DFT results

- alpha-quartz GeO2 [P3121], interstitial H, net spin 0 μB at charge +1 and 1 μB at charge 0: DD-r2SCAN + one-dimensional multiphonon theory with HSE06 coupling (remark: one charge is never the lowest (negative U); from an extrapolated curve; other routes probably dominate; near or past the s-wave limit, so it only shows fast capture; such values missed their lab check badly, and real capture can be far faster) direct nonradiative multiphonon electron capture cross section at T = 300 K, initial charge state +1 1.6e-13 cm²
- Ti36W24N40 in the amorphous state, rapidly cooled from the melt, vibrations excluded: PBEsol + Kubo-Greenwood (remark: the same calculation in r2SCAN missed its lab check on glasses; its elements have begun to separate, so it may depend on the cell's size; a learned potential made the glass) residual (temperature-independent) part of the resistivity 216 μΩ cm
- Ga/Gd co-doped zinc-blende AlN (16.7% Ga and 16.7% Gd, as fractions of cation sites), 0 GPa, Al32Ga8Gd8N48 quasirandom supercell, single configuration: r2SCAN+rVV10 (remark: not checked against measurements) a 4.537 Å
- CH3OH adsorbed on Mo(110) precovered with 1.7 C6H6 per nm², 1.75 nm² cell: r2SCAN+rVV10//rev-vdW-DF2 (remark: the same calculation in rev-vdW-DF2 missed its lab check on clean surfaces; the clean surface's cell may differ in width) adsorption energy penalty vs. the clean surface (positive = weaker binding) 0.11 eV
- SiFI2* → SiI2* + F* on Si-terminated HfSi(210) (b < c < a): r2SCAN+rVV10//rev-vdW-DF2 (remark: the same calculation in rev-vdW-DF2 missed its lab check) transition-state energy relative to the adsorbed reactant 0.76 eV
- α-germanium selenide [Pnma, no. 62], Au_Ge defect: r2SCAN+rVV10 with HSE06 band edges (remark: this method missed its lab check on levels) zero-phonon energy for hole capture at a centre of charge -3 0.99 eV, reorganisation energy λ for hole capture by a centre of charge -3 0.18 eV, ΔEb (classical, nonradiative hole capture, q = -3) 0.92 eV
- a single Fe adatom at a B step (with a triangular microfacet) of Ti(0001): transition-state theory on PBEsol (remark: the same calculation in r2SCAN+rVV10 missed its lab check on barriers; the adatom is metastable, as it's lower once it enters or rearranges the surface; functionals disagree on its spin; the prefactor is assumed, and may be tenfold off) step-down rate per path via exchange with a step-edge atom at 25 °C 5.5e+08 s⁻¹, step-down rate per path via exchange with a step-edge atom at 100 °C 3.1e+09 s⁻¹, step-down rate per path via exchange with a step-edge atom at 250 °C 2.1e+10 s⁻¹, step-down rate per path via exchange with a step-edge atom at 400 °C 6.3e+10 s⁻¹
- 4H-silicon carbide, vanadium at the Si position next to a vacancy on the C sublattice, 4H polytype, charge +1, spin 1, on the hexagonal site of C and the hexagonal site of Si, about C3v symmetry, nucleus: Si with 3 C at 1.86 Å, 2.95 Å from the atom with the most spin, mean of 3 alike: DD-PBE0 on HSE06 geometries spin density integrated over the atom's Voronoi cell 0.047 electrons
- heavily doped GaAs (F-43m) with 3.12% substitution of Ga by Ti ([Ti] = 6.9×10²⁰ cm⁻³), regular array of uncharged dopant atoms, r2SCAN-optimized cell of the undoped host, site point group -42m, spin-orbit effects omitted: r2SCAN (remark: not checked against measurements; another form is close in energy, and other methods may prefer it) calculated mean energy of the 2nd-lowest majority-channel Ti d in-gap level relative to the valence band top 1.03 eV, calculated bottom of the second-lowest majority-spin Ti d level in the gap (above the valence band edge) 0.97 eV, calculated top of the second-lowest majority-spin Ti d level in the gap (above the valence band edge) 1.10 eV, occupancy of the next-to-lowest majority-spin Ti d level within the gap 0.0 %, share on Ti of the second-lowest majority-spin Ti d level in the gap 79 %
- cubic gallium arsenide, Si_Ga-V_As, charge 0, Cs symmetry, local vibrational mode: the highest of 3: HSE06 at r2SCAN's lattice ω_harm (64-site cell, 1 k-point) 333 cm-1
- Ti2AlN [P63/mmc], Be migration by the vacancy mechanism, on Al's site, paired with a vacancy of Al: PBEsol on r2SCAN geometries (remark: not checked against measurements) Eb(solute–vacancy), with Eb > 0 for attraction -0.04 eV
- wurtzite aluminum nitride, C_N-Li_Al, C3v-symmetric defect, net charge -2: PBEsol at r2SCAN's lattice average distance between the defect C atom and 3 neighboring Al atoms 1.893 Å, average distance between the defect Li atom and 3 neighboring N atoms 1.983 Å
- isolated Ag adatom at the B-type step (triangular microfacet) on Mg(0001): transition-state theory on RPBE with r2SCAN+rVV10's prefactor (remark: the same calculation in r2SCAN+rVV10 missed its lab check on barriers; the adatom is metastable, as it's lower once it enters or rearranges the surface; only a scale, as the barrier is under 3 kT) per-path rate constant for interlayer hopping down the step at 400 °C 1.1e+11 s⁻¹
- GeH2(SiH3)-SiH3 + Br2 reaction in water (Ge–Si bond oxidation, cluster model of SiGe), 3 additional explicit water molecules, 1 M etchant, single-step oxidation: r2SCAN-D4/SMD//B3LYP-D4 (remark: this method missed its lab check) free energy of the pre-reaction complex with respect to the isolated reactants at 25 °C 27.4 kJ mol⁻¹, Gibbs free energy of the transition state (Ge–Br and Si–Br formation, Ge–Si and Br–Br cleavage) relative to the separated reactants at 25 °C 69.4 kJ mol⁻¹, relative free energy of the product complex (PC) at 25 °C, with the sum of the isolated reactants set to zero -245.4 kJ mol⁻¹
- Ru(10-10) whose terrace holds 1.1 F atoms per nm², etch step *RuO3 + *F → RuO3F(g) (the Ru is an adatom, and takes F from the terrace), 0.92 nm^2 surface supercell: r2SCAN+rVV10 (remark: not checked against measurements; r2SCAN+rVV10's magnetism here may be an artefact; the open-shell product is less sure) max_(i<j) (Ej − Ei) along the reaction path, including desorption 7.70 eV
- carbon-doped oxide (SiCOH) with one CH3 per Si (amorphous Si22C22O33H66 model), reaction Si-O + H2S → Si-SH + H-O of one molecule with one Si-O bond, one bond selected for low ETS, r = 1.63 Å, θ(Si–O–Si) = 132°, nearest neighbors of attacked Si: 3 O and 1 C, of leaving O: 2 Si: r2SCAN+rVV10 (remark: not checked against measurements; the glass is a bond-switching model) energy of the pre-reaction complex relative to the gas-phase molecule and the bare glass -0.41 eV
- one CH4 molecule on free-standing monolayer 1H-MoS2 with a hole of one ring (three Mo and three S columns): RPBE-D3(0) on r2SCAN+rVV10 geometries (remark: r2SCAN+rVV10 missed its lab check on the few such cases measured; the empty sheet may be in a higher spin state; one such state, which may not be the lowest) chemisorbed-state energy referenced to the gas phase -0.31 eV
- HfSiO4 [I41/amd], La on Hf's site next to a vacancy of O, charge +1, atom: Si with 4 O at 1.60 to 1.75 Å, 2.5 Å from the defect: PBEsol ΔSCF on r2SCAN geometries (remark: such values missed their lab check; the frozen core may make Si's shifts 10 to 20% too large) Si 2p core-level shift relative to the perfect crystal 0.70 eV
- ordered Hf0.5Zr0.5O2 [Pc, no. 7], W_Hf-Y_Hf, polar orthorhombic phase, Hf and Zr in alternate (001) planes, charge -1, spin 1, about C1 symmetry, nucleus: Zr with 7 O at 2.04 to 2.31 Å, 3.43 Å from the atom with the most spin: DD-PBE0 on HSE06 geometries (remark: hardly checked against measurements for such a metal; the isotropic part is numerically unsure by about 3 MHz; the isotropic part lacks core polarization) ⁹¹Zr Fermi contact term A_iso -4.79 MHz
- NH2/OH/NH-terminated a-Si2N2O (1.7, 3.4 and 3.4 groups/nm², respectively), etch step (*N)(*O)2SiF + HF(g) + H2O(g) → (*O)2SiF2 + *NH + H2O(g) (HF breaking the Si-N back bond, with H2O as the proton's relay), Si centre, starting bond lengths Si–F 1.59 Å, Si–O 1.62 Å, Si–O 1.62 Å, Si–N 1.70 Å, 1.70 Å bond cleaved, surface area per cell 1.18 nm²: r2SCAN+rVV10 (remark: one patch of a glass that a learned potential made; one site of one small amorphous model; the surface is metastable, as it has a lower form) vacuum-referenced highest occupied eigenvalue of the slab prior to the step -6.01 eV, pre-reaction lowest unoccupied energy level of the slab with respect to vacuum -1.52 eV
- reaction of Ti(OH)2F–OTi(OH)3 (model compound for TiO2) with HF and the H3O⁺ ion that cleaves the Ti–O linkage in water, with 3 extra waters treated explicitly, 1 mol L⁻¹ preassembled etchant, metal first coordinates the incoming group: PBE0-D3(BJ)/SMD//B3LYP-D4 (remark: this method missed its lab check; includes the metal's uptake of water; the metal may hold too few waters; forms with a further bridge, which can be much lower, were left out) free energy of the pre-reaction complex with respect to the isolated reactants at 25 °C -24.0 kJ mol⁻¹, ΔG_TS1 referenced to the separate reactants (Ti–F bond making and H transfer, T = 25 °C) 0.8 kJ mol⁻¹, ΔG(separated reactants → intermediate) at 25 °C, with the bond still intact and a new ligand other than water on the metal -62.8 kJ mol⁻¹, Gibbs energy at 25 °C of the second transition state, where the titanium–oxygen bond breaks, referenced to infinitely separated reactants -6.5 kJ mol⁻¹, relative free energy of the product complex (PC) at 25 °C, with the sum of the isolated reactants set to zero -23.9 kJ mol⁻¹
- the aqueous oxidation of the Ge-Si bond of Ge(SiH3)2(OH)-SiH3 (a cluster model of SiGe) by H2O2 with HCl, 3 further explicit waters, etchant at 1 mol/L, its parts already together, multistep oxidation: ωB97M-V/SMD//B3LYP-D4 (remark: this method missed its lab check; ωB97M-V's barriers for Ge and SiGe are far above those from measured etch rates) Gibbs energy of activation at 25 °C taken as the largest increase from the reactants or any preceding minimum 81.9 kJ mol⁻¹, log10 of the Eyring rate constant per bond (s⁻¹) at 25 °C and 1 M preassociated etchant -1.6
- C-type yttrium oxide, N_O-N_O, charge +1, spin 1/2, about C2 symmetry, nucleus: N with 1 N at 1.38 Å and 3 Y at 2.27 to 2.48 Å, part of the defect and with the most spin, mean of 2 alike: HSE06 nitrogen-14 hyperfine interaction tensor eigenvalue closest to zero -8.08 MHz, nitrogen-14 hyperfine interaction tensor eigenvalue with the middle absolute value -9.63 MHz, ¹⁴N HFC tensor principal value of greatest magnitude 56.4 MHz, core-polarization contribution to the ¹⁴N isotropic hyperfine coupling constant -21.8 MHz
- rock-salt magnesium oxide, P_i defect, q = -1, no scattering by free electrons or holes: HSE06 (partly with r2SCAN force constants) + T-matrix and Boltzmann transport (remark: the same calculation in r2SCAN missed its lab check on dopants that give free carriers; the defect's scattering is probably a little low) defect density threshold for 10% suppression of κph at T = 300 K 1.1e+19 cm^-3, defect density threshold for 50% suppression of κph at T = 300 K 1.5e+20 cm^-3
- amorphous Ga-Zn oxide (Ga:Zn = 2:1), O atom (of a hydroxyl; neighbours Zn at 1.91 Å (which has 4 O), Zn at 1.95 Å (4 O), Zn at 2.07 Å (4 O); H at 1.017 Å; 1.02 Å from the defect) at interstitial H (charge +1; as a hydroxyl; nearest metals Zn at 2.2 Å, Zn at 2.4 Å, Zn at 2.5 Å, Ga at 2.7 Å and Zn at 2.9 Å): r2SCAN with a full core hole (remark: such values missed their lab check; a learned potential made the glass) shift in the O K-edge absorption threshold with respect to the same atom without the defect 2.10 eV, shift of the intensity-weighted mean energy of the O K-edge absorption vs. the same atom with the defect absent 0.83 eV
- β-Si3N4(0001) with 6.0 F per nm² and 6.0 NH per nm², one impact of a neutral 50 eV Ar atom, incidence: normal, impact parameters: 0.15 Å (H, 0.7 Å above origin) and 0.52 Å (N, 0.2 Å below origin), slab temperature: 0 K, depth origin: topmost host atom, positive downward: r2SCAN molecular dynamics (remark: one trajectory, not a mean) rise in potential energy 0.8 fs into the simulation -0.03 eV, rise in potential energy 5 fs into the simulation 0.04 eV, rise in potential energy 9.2 fs into the simulation 1.01 eV, rise in potential energy 13.5 fs into the simulation 6.45 eV, rise in potential energy 16.7 fs into the simulation 11.81 eV, rise in potential energy 18.3 fs into the simulation 14.66 eV
- low-density a-InGaZnO4 model with ρ = 5.24 g·cm⁻³, O atom (bonded to 2 Ga and 1 Zn; 3.24 Å from the defect) at an O vacancy (charge +2; the missing O was bonded to 1 In, 1 Ga and 1 Zn; nearest metals Ga at 2.4 Å, In at 2.5 Å, Zn at 2.6 Å, Ga at 2.8 Å and Zn at 3.3 Å): r2SCAN (remark: not checked against measurements; a learned potential made the glass; without the cell's charged background, about 0.2 eV higher per unit of positive charge; with the core hole its sign may differ) O 1s binding energy shift in the initial-state approximation, relative to the O mean in the pristine film 0.78 eV, change in the atom's initial-state O 1s binding energy on introducing the defect 0.12 eV
- wet-etch step in which aqueous HF2⁻ breaks the Ga-O bond of the Ga2O3 cluster model Ga(OH)2(H2O)-OGa(OH)2(H2O), 3 additional explicit H₂O, etchant at 1 mol L⁻¹, path starting with binding of the new group at the metal center: ωB97M-V/SMD//B3LYP-D4 (remark: this method missed its lab check; includes the metal's uptake of water; the metal may hold too few waters; forms with a further bridge, which can be much lower, were left out) relative free energy of the product complex (PC) at 25 °C, with the sum of the isolated reactants set to zero -22.4 kJ mol⁻¹
- monoclinic HfO2 [P21/c], C on O's site next to Si on Hf's site, on the O site with 3 Hf neighbours at a mean 2.08 Å, net spin 1 μB at charge +3 and 0 μB at charge +2: DD-r2SCAN (remark: it has rearranged away from the named sites) configuration coordinate displacement ΔQ for the +3/+2 transition 2.74 amu^½ Å, maximum ionic displacement between the +3 and +2 charge states 0.26 Å
- aqueous cleavage of the Si-Si bond of Si(OH)-Si at a corner of a ten-atom cage cut from silicon and capped with H, as on a (111) face (a cluster model of silicon) by F⁻ with NH4⁺, microsolvated by 3 additional H2O, c(preassociated etchant) = 1 mol/L, associative path: PBE0-D3(BJ)/SMD//B3LYP-D4 (remark: this method missed its lab check; no saddle was found, so a constrained structure stands in for it) relative Gibbs energy of TS2 (Si-Si cleavage, 25 °C, separated reactants = 0) 66.8 kJ mol⁻¹
- the reaction CH2C* → CHC* + H* on Al/Ru-terminated RuAl(110): harmonic transition-state theory on rev-vdW-DF2 (remark: this method missed its lab check on barriers) log10(kf/s⁻¹) at 200 °C 6.5, log10(kf/s⁻¹) at 300 °C 7.8, log10(kf/s⁻¹) at 400 °C 8.6, 300 °C reverse rate constant per site at unit coverages, log10(k/s⁻¹) 6.6
- near-interface W vacancy in the amorphous Al2O3/monolayer WSe2 stack, interface 2, 3.2 Å into the single-layer WSe2, bonded to 6 Se: HISS (remark: one site in one model; the carrier is trapped on other atoms nearby; the same calculation in HSE06 missed its lab check) energy separation from the monolayer WSe2 VBM up to the (0/-1) transition level 0.47 eV